{"formula": "Ag₄CdCaS₄", "sg": "C2/m", "xc": "DFT (r2SCAN)", "average electron effective mass [m_0]": 0.10}
{"formula": "ZrSr₆O₈", "sg": "Fm-3m", "xc": "DFT (LDA)", "average electron effective mass [m_0]": 0.60}
{"formula": "Ag2B2TeS2Se", "sg": "C2", "xc": "MGGAC", "average electron effective mass [m_0]": 0.36}
{"formula": "NaBrCl₂", "sg": "R-3m", "xc": "DFT-PBEsol", "average electron effective mass [m_0]": 0.83}
{"formula": "CdFrCl₃", "sg": "Pm-3m", "xc": "r2SCAN+SOC", "average electron effective mass [m_0]": 0.27}
{"formula": "MgGa2S3Se", "sg": "P1", "xc": "SOGGA", "average electron effective mass [m_0]": 0.24}
{"formula": "ZrHf₂S₂Se₄", "sg": "P3m1", "xc": "vdW-DF-cx", "average electron effective mass [m_0]": 0.55}
{"formula": "ZrLiCsF₆", "sg": "P312", "xc": "DFT (LDA)", "remark": "doubtful", "average electron effective mass [m_0]": 1.21}